{"compound": "wurtzite AlN with Y on 16.7% of the cation sites, with the dopants filling whole columns along c", "system": "stress-free, Al40Y8N48 cell", "method": "DFT-PBEsol", "open-circuit longitudinal sound velocity along the c axis [km/s]": 9.35}
{"compound": "wurtzite AlN with Y on 8.33% of the cation sites", "system": "(0001) film at -2% biaxial strain, one quasi-random Al44Y4N48 cell", "method": "DFT-PBEsol", "remark": "not checked against measurements", "open-circuit longitudinal sound velocity along the c axis [km/s]": 10.13}
{"compound": "Ga/La co-substituted wurtzite AlN with cation-site fractions of 8.33% Ga and 8.33% La", "system": "stress-free, one quasi-random Al40Ga4La4N48 cell", "method": "DFT-HSE06", "open-circuit longitudinal sound velocity along the c axis [km/s]": 9.42}
{"compound": "wurtzite Al0.67Sc0.33N with Mg on 8.33% of the cation sites and Ti on 8.33% of the cation sites", "system": "stress-free, one quasi-random Al24Sc16Ti4Mg4N48 cell", "method": "DFT-HSE06", "open-circuit longitudinal sound velocity along the c axis [km/s]": 8.10}
{"compound": "w-AlN:Lu with Lu at 16.7% of cation sites", "system": "(0001) film at -2% biaxial strain, one quasi-random Al40Lu8N48 cell", "method": "DFT (LDA)", "remark": "not checked against measurements", "open-circuit longitudinal sound velocity along the c axis [km/s]": 8.34}
{"compound": "Zn/Hf co-substituted wurtzite GaN with cation-site fractions of 16.7% Zn and 16.7% Hf", "system": "(0001) film at +2% biaxial strain, one quasi-random Ga32Zn8Hf8N48 cell", "method": "DFT-PBEsol", "remark": "not checked against measurements", "open-circuit longitudinal sound velocity along the c axis [km/s]": 6.09}
{"compound": "Ca/Hf co-substituted wurtzite GaN with cation-site fractions of 8.33% Ca and 8.33% Hf", "system": "(0001) film at +2% biaxial strain, one quasi-random Ga40Ca4Hf4N48 cell", "method": "DFT-r2SCAN", "remark": "not checked against measurements", "open-circuit longitudinal sound velocity along the c axis [km/s]": 6.83}
{"compound": "w-Al₀.₆₇Sc₀.₃₃N:Ga with Ga at 16.7% of cation sites", "system": "(0001) film at -1% biaxial strain, one quasi-random Al24Sc16Ga8N48 cell", "method": "DFT (LDA)", "remark": "not checked against measurements", "open-circuit longitudinal sound velocity along the c axis [km/s]": 8.24}
{"compound": "w-AlN:Sc with Sc at 25% of cation sites", "system": "(0001) film at -3% biaxial strain, one quasi-random Al36Sc12N48 cell", "method": "r2SCAN+rVV10", "remark": "not checked against measurements", "open-circuit longitudinal sound velocity along the c axis [km/s]": 10.04}
{"compound": "B/Gd co-substituted wurtzite AlN with cation-site fractions of 16.7% B and 16.7% Gd", "system": "stress-free, one quasi-random Al32B8Gd8N48 cell", "method": "r2SCAN+rVV10", "open-circuit longitudinal sound velocity along the c axis [km/s]": 8.24}
{"compound": "wurtzite Al0.75Sc0.25N with Ga on 8.33% of the cation sites", "system": "(0001) film at -1% biaxial strain, one quasi-random Al32Sc12Ga4N48 cell", "method": "DFT-PBEsol", "remark": "not checked against measurements", "open-circuit longitudinal sound velocity along the c axis [km/s]": 8.97}
{"compound": "ZnS in the wurtzite structure", "system": "stress-free", "method": "DFT-HSE06", "remark": "not checked against measurements", "open-circuit longitudinal sound velocity along the c axis [km/s]": 5.95}